DFT results

When AuPt8 (Immm) is calculated with GGA-PBEsol, the electronic density of states near the Fermi level (within about 0.4 eV) is 1.413 states/eV per atom.
We ran vdW-DF3-opt1 on the neutral Ta vacancy (next to 6 Ir, 5 Si, 2 Ta and 2 Zr) in Ir4Ta3ZrSi4 (Pm) (supercell of 24 atoms) and found that its electronic density of states near the Fermi level (within about 0.4 eV) is 0.520 states/eV per atom.
When the neutral Ga vacancy (next to 4 Fe and 6 Ga) in Ga7Fe5Zr (C2) (supercell of 26 atoms) is calculated with r²SCAN, the electronic density of states near the Fermi level (within about 0.4 eV) is 0.499 states/eV per atom, the spin polarisation near the Fermi level is -20.53 %, the total spin magnetic moment of the cell is 23.28 μ_B and the largest local spin magnetic moment μ_spin is 2.713 μ_B.
We ran GGA-PBEsol on a neutral Mn vacancy in Mg2MnRh3 (P4/mmm) (24-atom cell) and found that its electronic density of states near the Fermi level (within about 0.4 eV) is 0.795 states/eV per atom, its spin polarisation near the Fermi level is 9.64 %, its total spin magnetic moment of the cell is 2.962 μ_B and its largest local spin magnetic moment μ_spin is 3.268 μ_B.
We ran r2SCAN+SOC on a neutral Rh antisite on the Ir site in Rh9IrTi2 (P4/mmm) (supercell of 48 atoms) and found that its electronic density of states near the Fermi level (within about 0.4 eV) is 0.867 states/eV per atom.
We ran vdW-DF3-opt1 on Sc10Ge3Te3 (P31m) and found that its electronic density of states near the Fermi level (within about 0.4 eV) is 0.830 states/eV per atom.
We ran HSE on substitutional C on the N site (next to 2 Hf and 4 Ti) in TiHf3N4 (P4/mmm) (1 out of 16) and found that its electronic density of states near the Fermi level (within about 0.4 eV) is 0.275 states/eV per atom.
We ran GGA-PBEsol on TaMoCuAl8 (Cm) (remark: doubtful: the average over energy may be far from the value at the Fermi level itself, and can even change the other way) and found that its electronic density of states near the Fermi level (within about 0.4 eV) is 0.255 states/eV per atom.
When substitutional As on the S site (site 4 of 4) in VWS2Se2 (P1) (1 out of 8) is calculated with r²SCAN (remark: doubtful: the cell may not be fully relaxed), the electronic density of states near the Fermi level (within about 0.4 eV) is 0.555 states/eV per atom.
When substitutional Pb on the Bi site in NiBiF6 (R-3) (1 out of 4) is calculated with r²SCAN (remark: doubtful), the electronic density of states near the Fermi level (within about 0.4 eV) is 0.194 states/eV per atom, the spin polarisation near the Fermi level is 59.94 % and the total spin magnetic moment of the cell is 5 μ_B.
When Ni6AuAg3Sn2 (P3m1) is calculated with r²SCAN (remark: doubtful), the electronic density of states near the Fermi level (within about 0.4 eV) is 0.801 states/eV per atom.
When InPd2Sr5 (Fmmm) is calculated with r²SCAN, the electronic density of states near the Fermi level (within about 0.4 eV) is 0.505 states/eV per atom.
We ran r2SCAN+rVV10 on NiBi (nickel bismuthide) (Cmcm) and found that its electronic density of states near the Fermi level (within about 0.4 eV) is 0.619 states/eV per atom.
We ran GGA-PBEsol on a neutral Y vacancy in Mg3Y3PtPd2 (P31m) (54-atom cell) and found that its electronic density of states near the Fermi level (within about 0.4 eV) is 0.681 states/eV per atom.
When Ge3BiGaTe6 (Cm) is calculated with r2SCAN+rVV10 (remark: doubtful: the average over energy may be far from the value at the Fermi level itself, and can even change the other way), the electronic density of states near the Fermi level (within about 0.4 eV) is 0.323 states/eV per atom.
We ran r2SCAN-L on WZrO4 (I41/amd) and found that its electronic density of states near the Fermi level (within about 0.4 eV) is 0.675 states/eV per atom.
When Zr2Y3CaN6 (C2/m) is calculated with r²SCAN, the electronic density of states near the Fermi level (within about 0.4 eV) is 0.141 states/eV per atom.
We ran HSE12s on NiCa4 (R-3m) and found that its electronic density of states near the Fermi level (within about 0.4 eV) is 0.621 states/eV per atom.
We ran r²SCAN on substitutional Mn on the Ir site (site 1 of 2) in CoIr2Ru (I-4m2) (1 out of 16) and found that its electronic density of states near the Fermi level (within about 0.4 eV) is 1.039 states/eV per atom, its spin polarisation near the Fermi level is -7.69 % and its largest local spin magnetic moment μ_spin is 2.980 μ_B.
When the neutral Al vacancy (site 4 of 4) in Al8Sc3La (Cm) (supercell of 36 atoms) is calculated with HSE, the electronic density of states near the Fermi level (within about 0.4 eV) is 0.485 states/eV per atom.
When NbWMo14 (P4/mmm) is calculated with rev-vdW-DF2, the electronic density of states near the Fermi level (within about 0.4 eV) is 0.615 states/eV per atom.
When AlB2-type ZrB2 (P6/mmm) is calculated with SOGGA, the electronic density of states near the Fermi level (within about 0.4 eV) is 0.103 states/eV per atom.
We ran HSEsol on a neutral Si vacancy in MgRhSi2 (Cmcm) (32-atom cell) and found that its electronic density of states near the Fermi level (within about 0.4 eV) is 0.232 states/eV per atom.
We ran vdW-DF3-opt2 on substitutional Ti on the W site (site 3 of 5) in W5V2C2N5 (P3m1) (20% Ti substitution) and found that its electronic density of states near the Fermi level (within about 0.4 eV) is 0.445 states/eV per atom.
When substitutional Ge on the In site (site 2 of 3) in In6Co (P4/mmm) (1 out of 24) is calculated with GGA-PBEsol, the electronic density of states near the Fermi level (within about 0.4 eV) is 0.611 states/eV per atom.
We ran vdW-DF3-opt1 on a neutral Si antisite on the Ga site in Ga2V5Si (Fmmm) (supercell of 32 atoms) and found that its electronic density of states near the Fermi level (within about 0.4 eV) is 0.612 states/eV per atom.
We ran v2-sregTM on substitutional Mn on the Ni site in NiAl3 (nickel trialuminide) (Pnma) (1 out of 8) and found that its electronic density of states near the Fermi level (within about 0.4 eV) is 0.348 states/eV per atom.
We ran OFR2 on a neutral Pt antisite on the Rh site in Rh2PtS4 (I41/amd) (supercell of 28 atoms) and found that its electronic density of states near the Fermi level (within about 0.4 eV) is 0.524 states/eV per atom.
When the neutral Ru vacancy in RuMo2NbN4 (P3m1) (supercell of 32 atoms) is calculated with optB88-vdW, the electronic density of states near the Fermi level (within about 0.4 eV) is 0.409 states/eV per atom.
We ran r²SCAN on the neutral Ni vacancy in TaNiSr2O6 (I4/m) (supercell of 40 atoms) and found that its electronic density of states near the Fermi level (within about 0.4 eV) is 0.139 states/eV per atom, its total spin magnetic moment of the cell is 0.000 μ_B and its largest local spin magnetic moment μ_spin is 0.567 μ_B.
We ran HSE on the neutral Cu vacancy (16-fold site) in Cu5U (F-43m) (supercell of 24 atoms) and found that its electronic density of states near the Fermi level (within about 0.4 eV) is 0.393 states/eV per atom, its spin polarisation near the Fermi level is 23.15 % and its largest local spin magnetic moment μ_spin is 2.366 μ_B.
We ran AM05 on InPt6Sc (P4/mmm) and found that its electronic density of states near the Fermi level (within about 0.4 eV) is 0.614 states/eV per atom.